Calculated properties

compound	space group	system	functional	remark	result
Si	-	C_i-Sb_Si associate, charge 0, spin 1/2, about Cs symmetry, nucleus: Si with 1 C at 1.77 Å and 2 Si at 2.29 Å, with the most spin	r2SCAN on HSE06 geometries	the isotropic part lacks core polarization	Fermi-contact hyperfine coupling a for silicon-29 -149 MHz; anisotropic HF interaction constant b for ²⁹Si (defined by A∥ = a + 2b) -41.5 MHz
clean InP(110) surface	-	Cl atom (bonded to In of the surface) of reacted Cl2 (split into Cl (on In) and Cl (on P)), θ = 0.68 nm⁻²	PBEsol ΔSCF on r2SCAN+rVV10 geometries	its lab check passed, but had no case like this; other products may be lower	Cl 2p3/2 BE (vs. E_vac of the adsorbate-free surface, one-point calibration to experiment) 202.57 eV
β-Si3N4(0001) with 6.0 NH2 and 6.0 NH per nm²	-	reaction N-H* + InMe3 → N-InMe2* + CH4 (first ligand exchange), 1.50 nm² cell	transition-state theory on rev-vdW-DF2//r2SCAN+rVV10	r2SCAN+rVV10 missed its lab check on barriers	log rate (base 10, s⁻¹ per free site) with the gas at 1 Torr as the initial state, at 100 °C -5.1; log rate (base 10, s⁻¹ per free site) with the gas at 1 Torr as the initial state, at 200 °C -4.1; log rate (base 10, s⁻¹ per free site) with the gas at 1 Torr as the initial state, at 300 °C -3.5; log rate (base 10, s⁻¹ per free site) with the gas at 1 Torr as the initial state, at 400 °C -3.0; log10 of the rate constant in s⁻¹ from the adsorbed state at 100 °C -2.5; log10 of the rate constant in s⁻¹ from the adsorbed state at 200 °C 0.8
TiN(111)/o-Hf0.5Zr0.5O2/TiN(111) capacitor with 5.6 excess O atoms/nm²	-	added O atom (bonded to 6 Ti at 2.12 to 2.25 Å; 1.1 Å into the electrode from the electrode's outer plane that the polarization points towards) at O on N's site (1.1 Å into the electrode from the electrode's outer plane that the polarization points towards) in a stack	PBEsol ΔSCF on r2SCAN geometries	atoms' shifts narrowly missed their lab check; one small model of the interface; the oxide has a head-to-head domain wall; the shift's zero is unsure by a few tenths of an eV; includes this model's interface dipole	core-level O 1s binding-energy shift (relative to the mean line 3 to 5.5 Å from the metal in the orthorhombic Hf0.5Zr0.5O2 without the defect) 0.32 eV; initial-state part of the O 1s shift (relative to the mean line 3 to 5.5 Å from the metal in the orthorhombic Hf0.5Zr0.5O2 without the defect) 0.95 eV; final-state (screening) part of the O 1s shift (relative to the mean line 3 to 5.5 Å from the metal in the orthorhombic Hf0.5Zr0.5O2 without the defect) -0.63 eV
a-In–Ga–Zn–O with cation ratio In:Ga:Zn = 1:2:1	-	O atom (bonded to 2 Ga and 1 Zn; 3.98 Å from the defect) at an O vacancy holding one H (charge -1; as H on metal; the missing O was bonded to 3 Ga; nearest metals In at 1.6 Å, Zn at 1.7 Å, In at 2.6 Å, Ga at 2.7 Å and Zn at 3.9 Å)	r2SCAN meta-GGA	such values missed their lab check; a learned potential made the glass; metals trap two of the electrons, and in HSE06 such forms are almost never as stable as charge +1	¹⁷O QCC (C_Q) 5.82 MHz; electric field gradient asymmetry parameter 0.50
wurtzite Al0.67Sc0.33N alloyed with Ga at 8.33% of the cation sites	-	(0001) layer biaxially strained by -3%, one Al28Sc16Ga4N48 quasirandom cell, no configurational averaging	r2SCAN+rVV10	-	volumetric mass density 3.721 g/cm3; effective polar phonon frequency (⊥ c) 628 cm^-1; effective polar-mode frequency along the c-axis 551 cm^-1
Zr(NMe2)4 adsorbed on bare rutile TiO2(110)	-	coverage 0.87 per nm², reacted: split into ZrC6H18N3 (on O and Ti) and C2H6N (on Ti), 1 Zr-N bond opened	RPBE-D3//r2SCAN+rVV10	not checked against measurements; depends on the slab's thickness; other products may be lower	ΔE_ads, reactive, from the gas phase (exothermic < 0) -3.53 eV
the aqueous equilibrium [Ga(HO2)(H2O)5]²⁺ ⇌ [Ga(HO2)(OH)(H2O)4]⁺ + H⁺	-	ligand, in any protonation state: peroxide	LC-ωPBE-D3(BJ)/SMD//B3LYP-D4 with no outer waters and a literature proton hydration energy	the same calculation in ωB97M-V/SMD missed its lab check; the method's mean absolute error on like measurements is 4.1 log units	acid dissociation exponent at 25 °C 0.9
gas-phase dissociation HiPr-amd⁺ → (CH3)2CHNC(CH3)NH + iPr⁺	-	parent molecule: N,N'-diisopropylacetamidine	ωB97M-V//ωB97X-D3(BJ)	not checked against measurements	dissociation energy (T = 0 K) 3.03 eV
Sc4Ir7Ge6	Im-3m, No. 229	r2SCAN-optimized geometry	PBEsol + Boltzmann transport with a constant relaxation time	the same calculation in r2SCAN missed its lab check on Hall coefficients for a constant mean free path	ordinary R_H at 295 K (low-field limit, negative if electron-like) -1.63 ×10⁻¹⁰ m³/C
wurtzite-phase Al0.83Sc0.17N in which 4.17% vacancies on the cation sublattice are compensated by 4.17% vacancies on the nitrogen sublattice	-	fully relaxed, single Al38Sc8N46 SQS, single domain	HSE06 hybrid DFT	-	piezoelectric constant e33 2.18 C/m2; piezoelectric constant e31 -0.72 C/m2; piezoelectric constant e15 -0.26 C/m2; substrate-clamped piezoelectric coefficient (e31,f) -1.86 C/m2
Ta2Si	I4/mcm, No. 140	V_Si	r2SCAN meta-GGA	this method missed its lab check on diffusion in compounds; a lower path may exist	in-plane migration energy E_m (⊥ c) 6.98 eV; activation energy for diffusion in the basal plane (formation + migration), stoichiometric crystal at 300 °C 9.70 eV
Ag at the Σ11 (113)[1-10] symmetric tilt grain boundary in fcc Ir	-	substituting for Ir, 1.17 solute atoms per nm²	LAK + Landauer transport	the same calculation in r2SCAN missed its lab check on pure metals' clean boundaries; may not be converged	excess specific resistance relative to the clean boundary 0.071 fΩ m²; RA product 0.370 fΩ m²; mean reflection coefficient for electrons 42.5 %; Landauer G/A 1.151 ×10¹⁵ S/m²
Zr–N bond-breaking step in wet etching of surface-oxidized zirconium nitride by aqueous H2O2 (ZrF3-NHZr(OH)3 cluster, no O–O scission)	-	+3 explicit H₂O, c(etchant) = 1 mol/L, metal first coordinates the entering group, alternative to the most favorable path found	ωB97M-V/SMD//B3LYP-D4	this method missed its lab check; the metal has fewer neighbors than in many solids, so may react far more easily than its film; the metal may hold too few waters; ωB97M-V's barriers on metals are below measured ones; forms with a further bridge, which can be much lower, were left out	Gibbs energy of activation at 25 °C taken as the largest increase from the reactants or any preceding minimum 58.5 kJ/mol
Ga0.75Sc0.25N:B (4.17 cat%), layered hexagonal structure with the layers fixed flat	-	fully relaxed, single Ga34Sc12B2N48 SQS	DFT-LDA	not checked against measurements	lattice parameter a 3.339 angstrom; c-axis lattice constant 4.614 angstrom
intermediate in the aqueous cleavage of the Si-O bond of Si(OH)2-O in the ring Si(OH)2O(Si(OH)2O) (a cluster model of strained SiO2) by F⁻	-	3 further explicit waters, etchant at 1 mol/L, associative path; at this point: adduct	B3LYP-D4/C-PCM	-	length of the Si–O bond to the leaving group 1.871 angstrom; Si–F bond distance (new bond) 1.694 angstrom; ∠(new bond, bond to LG) 173 deg
freestanding nanosheet of polar Pmn2_1-phase HfO2 with (011) faces and 5 cation layers	-	indexed on a 3.4 × 5.1 × 3.8 Å cell, with 2 H2O taken up on each face per 43 Å² cell, faces named by its polarization as cut	r2SCAN+rVV10	not checked against measurements; the film left that phase as it relaxed, and what it became depends on the search	effective coordination number in cation layer 1, counted from the positively polarized surface 6.5; effective coordination number in cation layer 2, counted from the positively polarized surface 6.7; effective coordination number in cation layer 3, counted from the positively polarized surface 6.7; effective coordination number in cation layer 4, counted from the positively polarized surface 6.7; effective coordination number in cation layer 5, counted from the positively polarized surface 6.5
WSi2	I4/mmm, No. 139	V_W–B complex	r2SCAN meta-GGA	not checked against measurements	log₁₀(N_vac/N_host) for a trapped B fraction of 0.5 at T = 100 °C -12.0; log₁₀(N_vac/N_host) for a trapped B fraction of 0.5 at T = 400 °C -7.1; log₁₀(N_vac/N_host) for a trapped B fraction of 0.5 at T = 800 °C -4.9
ordered Hf0.5Zr0.5O2	P21, No. 4	Ta_Hf, alloy with ordered site occupancies	HSE06 hybrid DFT	this method missed its lab check on levels	spectral width of the emission at room temperature (h⁺ capture, initial q = 0) 0.65 eV
B2 RhAl	Pm-3m	-	rev-vdW-DF2	-	V/N 13.4 Å^3/atom
amorphous HfO2 capacitor with TiN(001) electrodes	-	O atom (bonded to 4 Hf at 2.16 to 2.37 Å; 4.4 Å into the amorphous HfO2 from the electrode's outer plane) in a stack	r2SCAN ΔSCF	atoms' shifts narrowly missed their lab check; one small model of the interface; the stack has a lower, rebuilt form; the oxide's binding energies are probably too high	O 1s CEBE (zero at E_F, scale calibrated to one measured line) 531.77 eV
amorphous In-Ga-Zn oxide (In:Ga:Zn = 1:1:4)	-	Zn atom (bonded to 4 O at 1.96 to 2.05 Å) (the lower in coupling of 2 such), defect-free, quenched sample 4	r2SCAN meta-GGA	such values missed their lab check; a learned potential made the glass	⁶⁷Zn C_Q 17.5 MHz; electric field gradient asymmetry parameter 0.47
elementary step Si2H6* → SiH3SiH2* + H* on (CH3)3CN-covered Mo(110) with 1.7 preadsorbed (CH3)3CN per nm²	-	A = 1.75 nm²	rev-vdW-DF2	the saddle is mainly another motion than the bond's breaking	Si–H distance in the transition state, breaking bond 1.49 angstrom; abs(ν_imag) at the TS, rigid slab 31 cm^-1; net Bader charge of the adsorbate at the transition state -0.03 e; ZPE correction to E_a,fwd 0.00 eV
gaseous AuMe(PH3)	-	name: methyl(phosphine)gold	ωB97X-D3(BJ)	-	Au partial atomic charge (Hirshfeld) 0.10 e; Hirshfeld fragment charge of the CH3 ligand -0.28 e; net Hirshfeld charge of the phosphine fragment 0.18 e